[a calculation of masses (PBEsol's bands fitted to HSE06's, without spin-orbit coupling)] HfZrS6 (space group Pm), carriers: electrons: smallest vertical energy difference, up to 5 eV, between the electron band and the next band near the conduction band edge in HSE06 = 0.68 eV